First-principles data

formula, symmetry, method, result, observed
Sc3InO, Pm-3m, LDA, atomic volume 16.4 Å³ per atom, -
rock-salt AgCl, No. 225, vdW-DF-cx, theoretical density 5.78 g cm⁻³; formation energy with respect to competing phases -22 meV per atom, density 5.56 g/cm³ (face centered cubic)
Ge2HI, P3m1, r2SCAN+rVV10, E_f -0.01 eV per atom, -
SnSbTe, P-3m1, r2SCAN+rVV10, calculated band-gap energy 0.00 eV, -